Q: What does DFT (r2SCAN) give for an O atom (bonded to 3 In and 1 Zn; 3.71 Å from the defect) at an O vacancy holding one H (charge -1; as H on metal; the missing O was bonded to 1 In, 1 Ga and 1 Zn; nearest metals In at 2.0 Å, Zn at 2.0 Å, Ga at 2.0 Å, Ga at 3.0 Å and Zn at 3.7 Å) in amorphous InGaZnO4 with a low mass density of 4.75 g cm⁻³ (remark: such values missed their lab check; a learned potential made the glass; it may ionize in a larger cell; metals trap two of the electrons, and in HSE06 such forms are almost never as stable as charge +1)?
A: The quadrupole coupling C_Q of ¹⁷O is -2.49 MHz and the field-gradient asymmetry η is 0.61.